DFT results

monoclinic C₅H₃BrOS (P2₁/c, monoclinic); r2SCAN+rVV10; electron effective mass 8.20 electron masses
monoclinic CsFeScF₆ (C2, monoclinic); r2SCAN+U; electron density of states mass 14 m_e; effective density of conduction states at 300 K 1.3e+21 per cm³; distance to the next conduction band of its spin 0.15 eV; distance to the conduction bottom of the other spin 0.07 eV; hole density of states mass 31 m_e; effective density of valence states at 300 K 4.4e+21 per cm³
monoclinic Y₃Ni₄Cu₂ (C2/m, monoclinic); DFT-r2SCAN; interband ε2 (0.5 eV) 82; interband ε2 (0.75 eV) 50; interband ε2 (1 eV) 34; interband ε2 (1.25 eV) 30; interband ε2 (1.5 eV) 26; interband ε2 (2 eV) 19
triclinic AgV₂O₆ (P1̄, triclinic); r2SCAN shifted to the HSE06 gap; onset of direct absorption at 10 per μm 1.85 eV; efficiency of an ideal solar cell 0.5 μm thick by direct absorption 21.9 %